Calculated properties

Q: What does HSE06 give for an N vacancy with added 2 F near the interface of pseudomorphic Al0.25Ga0.75N on GaN(0001) (1.0 Å into the Al0.25Ga0.75N from interface 1, the Ga face, (0001), of GaN against Al0.25Ga0.75N) (remark: one site in one model; not checked against measurements)?
A: The binding energy (positive if bound) relative to 2 separate atoms of interstitial F 4.5 Å into the Al0.25Ga0.75N (Fermi level at the VBM of GaN) is 9.27 eV, the binding energy (positive if bound) relative to 2 separate atoms of interstitial F 4.5 Å into the Al0.25Ga0.75N (Fermi level at mid-gap of GaN) is 7.00 eV and the binding energy (positive if bound) relative to 2 separate atoms of interstitial F 4.5 Å into the Al0.25Ga0.75N (Fermi level at the CBM of GaN) is 3.70 eV.